DFT results

Within DFT-PBE, ScFe4P2 (P42/mnm) is found to have a formation energy of -0.72 eV/atom.
W2MoS9 (Cmmm) was studied in PET-OMAD-S (machine-learned potential), where its lowest optical phonon at the zone centre (negative if imaginary) equals -126.4 cm⁻¹.